First-principles data

Task: estimate the HSE06 on r²SCAN geometries result for AlN (aluminum nitride) in P6₃mc, No. 186 (wurtzite-type, compressed along [0001] with transverse and shear stresses relaxed to zero) (remark: on a coarse k-mesh that may miss the band edges).
Answer: band gap (at r2SCAN's highest stress) 5.20 eV

Q: What does HSE06 on r²SCAN geometries give for Si₃N₄ in P6₃/m, No. 176 (β-Si₃N₄-type phase, tensile loading in the [2-1-13] direction, all other stresses zero) (remark: on a coarse k-mesh that may miss the band edges)?
A: The band gap (at r2SCAN's highest stress) is 3.96 eV.

Q: What does DFT-r2SCAN give for cleavage along a (111) plane doped with Mg at Si sites in Si in Fd-3m, No. 227 (Γ_Mg = 1.95 nm⁻² (1 per 4 primitive 2D cells), cell charge q = 0, cleaved between atomic planes spaced by 2.36 Å) (remark: on a k-mesh that may miss the band edges)?
A: The calculated band gap (at a rigid opening of 2.2 Å) is 0.00 eV.

Task: estimate the HSE06 on r²SCAN geometries result for HfO₂ (hafnium oxide) in P2₁/c, No. 14 (monoclinic baddeleyite, a < b < c, β = 100°, under negative hydrostatic pressure) (remark: on a coarse k-mesh that may miss the band edges).
Answer: band gap (at r2SCAN's highest stress) 5.95 eV

Q: What does DFT-HSE06 give for the Σ75 (7-51)[11-2] symmetric tilt grain boundary in diamond-cubic Ge (remark: from thin grains and few k-points, so it can be tenths of an eV off)?
A: The calculated band gap is 0.67 eV, the highest occupied level relative to the bulk valence band maximum is -0.11 eV and the lowest empty level relative to the bulk conduction band minimum is -0.15 eV.

Task: estimate the DFT-HSE06 result for the Σ17 (530)[001] symmetric tilt grain boundary in diamond-cubic C (remark: from thin grains and few k-points, so it can be tenths of an eV off).
Answer: calculated band gap 4.85 eV, highest occupied level relative to the bulk valence band maximum -0.18 eV and lowest empty level relative to the bulk conduction band minimum -0.69 eV

Q: What does DFT-HSE06 give for the Σ9 (111)/(-1-15)[1-10] asymmetric tilt grain boundary in rock-salt MgO (remark: from thin grains and few k-points, so it can be tenths of an eV off; the two grains' band edges are offset, which narrows the gap)?
A: The calculated band gap is 4.88 eV, the highest occupied level relative to the bulk valence band maximum is 0.15 eV and the lowest empty level relative to the bulk conduction band minimum is -1.44 eV.